| formula | system | theory | remark | log₁₀(k_−1/s⁻¹), reverse step, per site with θ = 1 for each reacting adsorbate, T = 300 °C |
|---|---|---|---|---|
| SiH2Cl2(a) → SiHCl2(a) + H(a) on Si-terminated Mo3Si(110) predosed to a coverage of 5.9 I atoms/nm² | slab cell with a surface area of 1.35 nm² | harmonic transition-state theory on RPBE//rev-vdW-DF2 | an adsorbed state may be short-lived | 13.1 |
| AlH(CH3)2* → AlH(CH3)* + CH3* on Cp-precovered (3.7 nm⁻²) Al/Ni-terminated NiAl(110) | slab cell with a surface area of 1.64 nm² | harmonic transition-state theory on RPBE//rev-vdW-DF2 | the barrier may be far too high, as the path may not begin at the reactant's lowest pose | 6.9 |